Computed values

| compound | system | theory | remark | result |
|---|---|---|---|---|
| F-43m InP containing 7.3×10²⁰ cm⁻³ of S_P defects (3.7% of P sites) | without spin-orbit coupling, r2SCAN+rVV10 cell size and shape kept as before doping, periodically spaced neutral dopants | TASK on r²SCAN geometries | not checked against measurements | number of delocalised electrons contributed per dopant 1 |
| SnO2 (P42/mnm) doped on the O site at an atomic ratio F/(F+O) of 2.08% (1.1×10²¹ cm⁻³) | periodic dopants in charge state q = 0, undoped lattice parameters from r2SCAN, w/o SOC | HSE06 on r²SCAN geometries | not checked against measurements | number of delocalised electrons contributed per dopant 1; calculated bandgap of the undoped material 2.828 eV |
| cubic In2O3 (Ia-3) doped with 1.9×10²¹ cm⁻³ F (4.17% of the O sites) | periodic dopants in charge state q = 0, undoped lattice parameters from r2SCAN, w/o SOC | LAK on r²SCAN geometries | not checked against measurements | number of delocalised electrons contributed per dopant 1 |
| 3C-SiC:Sb (F-43m, [Sb] = 1.5×10²¹ cm⁻³, 3.12% of Si sites) | periodic dopants in charge state q = 0, undoped lattice parameters from r2SCAN, w/o SOC | TASK on r²SCAN geometries | not checked against measurements | number of delocalised electrons contributed per dopant 1 |
| crystalline InGaZnO4 (R3m) containing 7.7×10²⁰ cm⁻³ of substitutional Zr on 6.25% of the In positions | Ga and Zn on separate crystal planes, periodically arranged neutral dopants, cell fixed to the undoped r2SCAN one, spin-orbit interaction omitted | TASK on r²SCAN geometries | not checked against measurements | number of delocalised electrons contributed per dopant 1 |
| 3C-SiC (F-43m) with P on 6.25% of the Si sites (3.0×10²¹ cm⁻³) | periodic array of neutral dopants, at the undoped r2SCAN lattice, no spin-orbit coupling | DFT-r2SCAN | not checked against measurements | number of delocalised electrons contributed per dopant 1 |
| F-43m SiGe containing 8.7×10²⁰ cm⁻³ of Bi_Si defects (3.7% of Si sites) | ordered-alloy model without spin-orbit coupling, periodic arrangement of neutral dopant atoms, undoped bulk r2SCAN cell dimensions | LAK on r²SCAN geometries | not checked against measurements | number of delocalised electrons contributed per dopant 1 |
| hexagonal ZnO (P63mc) with Sc substituting for 6.25% of the Zn atoms (2.6×10²¹ cm⁻³) | periodic dopants in charge state q = 0, undoped lattice parameters from r2SCAN, w/o SOC | DFT-r2SCAN | not checked against measurements | number of delocalised electrons contributed per dopant 1 |